Computed values

Crystal; System; Method; Remark; Result
pristine Mo(110); reaction AlCl3 → AlCl* + Cl* + Cl* (in which further bonds part too), 1.12 nm² cell; optB88-vdW//r2SCAN+rVV10; "not checked against measurements; other bonds change too"; reaction energy (from the separated reactants to the adsorbed products) -3.43 eV
pristine W(110); "reaction Hf(MeCp)2Me2 → Hf(MeCp)Me2* + MeCp* (Hf(MeCp)2Me2 = dimethylbis(methylcyclopentadienyl)hafnium) at a full inhibitor layer of bis(dimethylamino)dimethylsilane (bound by SiMe2(NMe2)2 → SiC4H12N* + C2H6N*; 1.3 per nm²), 1.48 nm² cell, gas at 10 Pa"; transition-state theory on rev-vdW-DF2//r2SCAN+rVV10; "not checked against measurements; from a constrained structure, not a true saddle; the inhibitors move aside, over an unknown barrier; with estimated vibrations"; log10 of the rate constant of the reaction from the adsorbed state in s⁻¹ (250 °C) -31.8
amorphous Ta2O5 film surface with an areal OH density of 4.7/nm²; reaction SiMe3(NMe2) → SiMe3* + NMe2* (SiMe3(NMe2) = (dimethylamino)trimethylsilane), 1.27 nm² cell, gas at 10 Pa; transition-state theory on ωB97M-V//r2SCAN+rVV10; "r2SCAN+rVV10 missed its lab check on sticking probabilities; one patch of a glass that a learned potential made; the slab has a lower form; with estimated vibrations"; log10 of the rate constant of the reaction from the adsorbed state in s⁻¹ (250 °C) 3.3
non-crystalline Si3N4 with 4.3 surface NH2 and 4.3 surface NH per square nanometer; "reaction [C9H21NO3Si]H* + Ru(EtCp)2 → [C9H21NO3Si]Ru(EtCp)* + EtCpH (Ru(EtCp)2 = bis(ethylcyclopentadienyl)ruthenium) at a full inhibitor layer of (3-aminopropyl)triethoxysilane (bound by APTES → SiC9H22NO3* + H*; 1.7 per nm²), less one molecule per cell,, 1.16 nm² cell, gas at 10 Pa"; transition-state theory on ωB97M-V//r2SCAN+rVV10; "not checked against measurements; its edge-sharing tetrahedra may be unusually reactive; one patch of a glass that a learned potential made; the slab has a lower form; with estimated vibrations"; log10 of the rate constant of the reaction from the adsorbed state in s⁻¹ (250 °C) -22.5
methylated amorphous SiO2 as a model for SiOCH, with 2.8 Si–CH3 nm⁻² and 1.4 OH nm⁻²; "reaction O-H* + Ru(acac)2(CO)2 → O-Ru(acac)(CO)2* + Hacac (Ru(acac)2(CO)2 = bis(acetylacetonato)dicarbonylruthenium) at a full inhibitor layer of (dimethylamino)trimethylsilane (bound by SiMe3(NMe2) + H* → SiC3H9* + C2H7N; 0.7 per nm²), 1.45 nm² cell, gas at 10 Pa"; transition-state theory on r2SCAN+rVV10; "not checked against measurements; from a constrained structure, not a true saddle; one patch of a glass that a learned potential made; the slab may have a lower form; the top may be a constrained point on the way into the layer; with estimated vibrations"; "Arrhenius activation energy of the reaction from the adsorbed state (250 °C) 1.69 eV; log10 of the rate constant of the reaction from the adsorbed state in s⁻¹ (250 °C) -4.6; log10 of the reverse rate constant in s⁻¹ (250 °C) 8.5; log10 of the reaction probability per collision (250 °C) -16.2"
Ru(0001) with O adatoms occupying 25% of the hcp hollow sites in a (2×2) array; "MoCl5 adsorbed on a full inhibitor layer of (dimethylamino)trimethylsilane (bound by SiMe3(NMe2) → SiC3H9* + C2H6N*; 1.1 per nm²), 1.76 nm² cell"; transition-state theory on optB88-vdW//r2SCAN+rVV10; "not checked against measurements; the inhibitors move aside, over an unknown barrier; with estimated vibrations"; "Arrhenius activation energy of molecular desorption (400 °C) 3.47 eV; log10 of the rate constant of molecular desorption in s⁻¹ (250 °C) -14.7; log10 of the rate constant of molecular desorption in s⁻¹ (400 °C) -7.2; log10 of the rate constant of molecular desorption in s⁻¹ (550 °C) -2.5"
amorphous TiO2 film surface with an areal OH density of 4.1/nm²; "reaction O-[C3H9Si]* + HfCl4 → O-HfCl3* + [C3H9Si]Cl at a full inhibitor layer of (dimethylamino)trimethylsilane (bound by SiMe3(NMe2) + H* → SiC3H9* + C2H7N; 3.4 per nm²), 1.46 nm² cell, gas at 10 Pa"; transition-state theory on ωB97M-V//r2SCAN+rVV10; "not checked against measurements; from a constrained structure, not a true saddle; includes a rearrangement of the surface; one patch of a glass that a learned potential made; the top may be a constrained point on the way into the layer; with estimated vibrations"; log10 of the reverse rate constant in s⁻¹ (250 °C) 0.8
Ge(100) (2×1) reconstructed surface with every dimer atom capped by one H; reaction Ge-H* + Hf(NMe2)4 → Ge-Hf(NMe2)3* + HNMe2 (Hf(NMe2)4 = tetrakis(dimethylamido)hafnium), 1.28 nm² cell; HSE06-D3(BJ)//r2SCAN+rVV10; r2SCAN+rVV10 missed its lab check on barriers; "activation barrier (from the adsorbed state) 0.32 eV; transition-state energy (relative to the separated reactants) -0.52 eV"